Calculated properties

Formula & Space group & System & Theory & Remark & ΔE$_f$ [eV per atom] & experimental value \\
\hline
TaVC$_2$ & No. 174 & - & WC & - & -0.05 & - \\
ThCo2Ge2 & P4/nmm & - & PBEsol & - & -0.66 & - \\
TiNbCN & No. 123 & - & SCAN & - & -1.26 & - \\
In$_2$GaAs$_3$ & No. 119 & - & SevenNet-0 (machine-learned potential) & - & -0.26 & - \\
PtZn & No. 194 & - & PET-MAD-S 1.6 (machine-learned potential) & - & -0.40 & - \\
Sr$_2$RuNbO$_6$ & No. 123 & - & r2SCAN & doubtful: it includes the strain energy of another functional's geometry & -2.63 & - \\
RhCu & No. 187 & - & PBEsol & - & 0.11 & - \\
Ta$_{10}$Ge$_5$Si & No. 42 & - & PBEsol & - & -0.46 & - \\
Sc$_2$InGaO$_6$ & No. 146 & R3 site ordering, fraction of unlike pairs = 23% & PBE & - & -2.58 & - \\
RuNi3Ge2Si2 & Pm & - & PBEsol & - & -0.48 & - \\
CdHg$_3$SeTe$_3$ & No. 25 & - & RPBE & - & -0.36 & - \\
RuRhCo$_2$ & No. 156 & - & PBEsol & - & 0.09 & - \\
MnCoFe$_4$O$_8$ & No. 216 & - & PBE+U & - & -1.74 & - \\
ZrTaSi$_2$ & No. 26 & - & PW91 & doubtful: it includes the strain energy of another functional's geometry & -0.63 & - \\
Sc$_4$O$_4$TeSe & No. 65 & - & PBE & doubtful: it includes the strain energy of another functional's geometry & -2.79 & - \\
GaB$_2$AsSb$_2$ & No. 44 & - & PET-OMAD-S+D3(BJ) (machine-learned potential) & - & 0.17 & - \\
RuNi3GeSi3 & Pm & - & r2SCAN & doubtful: it includes the strain energy of another functional's geometry & -0.44 & - \\
NaSb & No. 227 & - & PET-OMat-S (machine-learned potential) & - & -0.12 & NaSb (P21/c): formation enthalpy = -66.2 kJ/mol \\
Co2Ag & P4/mmm & - & PBEsol & - & 1.21 & - \\
TeCr3O8 & Pm & - & PBE & - & -1.53 & - \\
NaPb$_2$LaTi$_4$O$_{12}$ & No. 111 & - & r2SCAN & doubtful: it includes the strain energy of another functional's geometry & -2.92 & - \\
Sn4Si4Te9S3 & P1 & - & LAK & doubtful: it includes the strain energy of another functional's geometry & -0.20 & - \\
CoRu3 & P-6m2 & - & MACE-MPA-0 (machine-learned potential) & - & 0.13 & - \\
In4PAs2Sb & R3m & - & vdW-DF-cx & - & -0.14 & - \\